First-principles data

crystal	space group	theory	remark	result
NiSi	Pnma	RPBE on rescaled r2SCAN geometries	not checked against measurements	bulk ballistic conductance per area at 300 K (along [001]) 0.490 ×10¹⁵ S/m²
Au	Fm-3m	RPBE on rescaled r2SCAN geometries	not checked against measurements	bulk ballistic conductance per area at 300 K (along [001]) 0.839 ×10¹⁵ S/m²
WC (tungsten monocarbide)	P-6m2	PBEsol + non-self-consistent spin-orbit coupling on rescaled r2SCAN geometries	not checked against measurements	bulk ballistic conductance per area at 300 K (along [1-100]) 0.298 ×10¹⁵ S/m²
Cu	Fm-3m	RPBE on rescaled r2SCAN geometries	not checked against measurements	bulk ballistic conductance per area at 300 K (along [011]) 1.12 ×10¹⁵ S/m²
ZrN (zirconium(III) nitride)	Fm-3m	DFT-r2SCAN	not checked against measurements	bulk ballistic conductance per area at 300 K (along [100]) 1.05 ×10¹⁵ S/m²
TiSi (titanium monosilicide)	Pnma	RPBE on rescaled r2SCAN geometries	not checked against measurements	bulk ballistic conductance per area at 300 K (along [001]) 0.235 ×10¹⁵ S/m²
CoSi2 (cobalt disilicide)	Fm-3m	DFT-r2SCAN	not checked against measurements	bulk ballistic conductance per area at 300 K (along [1-21]) 0.812 ×10¹⁵ S/m²
TiSi2 (titanium disilicide)	Cmcm	PBEsol on rescaled r2SCAN geometries	not checked against measurements	bulk ballistic conductance per area at 300 K (along [001]) 0.383 ×10¹⁵ S/m²
RuSi (ruthenium monosilicide)	Pm-3m	RPBE on rescaled r2SCAN geometries	not checked against measurements	bulk ballistic conductance per area at 300 K (along [001]) 0.444 ×10¹⁵ S/m²
Ir	Fm-3m	RPBE on rescaled r2SCAN geometries	not checked against measurements	bulk ballistic conductance per area at 300 K (along [011]) 1.99 ×10¹⁵ S/m²
Nb	Im-3m	PBEsol on rescaled r2SCAN geometries	not checked against measurements	bulk ballistic conductance per area at 300 K (along [110]) 1.91 ×10¹⁵ S/m²
Al3Sc (scandium trialuminide)	Pm-3m	PBEsol on rescaled r2SCAN geometries	not checked against measurements	bulk ballistic conductance per area at 300 K (along [1-10]) 0.576 ×10¹⁵ S/m²
NbP (niobium monophosphide)	I41md	PBEsol on rescaled r2SCAN geometries	not checked against measurements	bulk ballistic conductance per area at 300 K (along [010]) 0.0645 ×10¹⁵ S/m²
Rh (elemental rhodium)	Fm-3m	PBEsol on rescaled r2SCAN geometries	not checked against measurements	bulk ballistic conductance per area at 300 K (along [100]) 2.39 ×10¹⁵ S/m²
WSi2	I4/mmm	PBEsol on rescaled r2SCAN geometries	not checked against measurements	bulk ballistic conductance per area at 300 K (along [110]) 0.138 ×10¹⁵ S/m²
Mo3Si (trimolybdenum silicide)	Pm-3n	RPBE on rescaled r2SCAN geometries	not checked against measurements	bulk ballistic conductance per area at 300 K (along [010]) 0.804 ×10¹⁵ S/m²
CoAl	Pm-3m	DFT-PBEsol	not checked against measurements	bulk ballistic conductance per area at 300 K (along [111]) 0.439 ×10¹⁵ S/m²
TaP (tantalum monophosphide)	I41md	PBEsol + non-self-consistent spin-orbit coupling on rescaled r2SCAN geometries	not checked against measurements	bulk ballistic conductance per area at 300 K (along [010]) 0.0357 ×10¹⁵ S/m²
TaAs (tantalum monoarsenide)	I41md	RPBE on rescaled r2SCAN geometries	not checked against measurements	bulk ballistic conductance per area at 300 K (along [010]) 0.0405 ×10¹⁵ S/m²
Ru2Si	Pnma	PBEsol on rescaled r2SCAN geometries	not checked against measurements	bulk ballistic conductance per area at 300 K (along [100]) 0.515 ×10¹⁵ S/m²
Pt (platinum)	Fm-3m	r2SCAN on rescaled PBEsol geometries	not checked against measurements	bulk ballistic conductance per area at 300 K (along [100]) 2.07 ×10¹⁵ S/m²
Ru (elemental ruthenium)	P63/mmc	PBEsol on rescaled r2SCAN geometries	not checked against measurements	bulk ballistic conductance per area at 300 K (along [2-1-10]) 1.47 ×10¹⁵ S/m²
Co (cobalt metal)	Fm-3m	r2SCAN on rescaled PBEsol geometries	not checked against measurements	bulk ballistic conductance per area at 300 K (along [100]) 1.26 ×10¹⁵ S/m²
RhSi	P213	PBEsol + non-self-consistent spin-orbit coupling on rescaled r2SCAN geometries	not checked against measurements	bulk ballistic conductance per area at 300 K (along [111]) 0.101 ×10¹⁵ S/m²
Ta	Im-3m	PBEsol + non-self-consistent spin-orbit coupling on rescaled r2SCAN geometries	not checked against measurements	bulk ballistic conductance per area at 300 K (along [1-1-1]) 1.81 ×10¹⁵ S/m²
IrAl	Pm-3m	RPBE on rescaled r2SCAN geometries	not checked against measurements	bulk ballistic conductance per area at 300 K (along [1-10]) 0.321 ×10¹⁵ S/m²
Mo (molybdenum)	Im-3m	DFT-r2SCAN	not checked against measurements	bulk ballistic conductance per area at 300 K (along [1-1-1]) 1.20 ×10¹⁵ S/m²
AlPt	P213	RPBE on rescaled r2SCAN geometries	not checked against measurements	bulk ballistic conductance per area at 300 K (along [1-21]) 0.231 ×10¹⁵ S/m²
W	Im-3m	DFT-r2SCAN	not checked against measurements	bulk ballistic conductance per area at 300 K (along [110]) 0.791 ×10¹⁵ S/m²
MoP (molybdenum monophosphide)	P-6m2	PBEsol on rescaled r2SCAN geometries	not checked against measurements	bulk ballistic conductance per area at 300 K (along [0001]) 0.758 ×10¹⁵ S/m²
RhAl (rhodium aluminide)	Pm-3m	RPBE on rescaled r2SCAN geometries	not checked against measurements	bulk ballistic conductance per area at 300 K (along [100]) 0.479 ×10¹⁵ S/m²